formula	space group	functional	remark	Mg₅ZnO₆–ZnCd₅O₆ mixing energy (P31m endmembers as reference) [meV atom⁻¹]
Mg₄ZnCdO₆	Cm	HSE03	doubtful: it includes the strain energy of another functional's geometry	2.984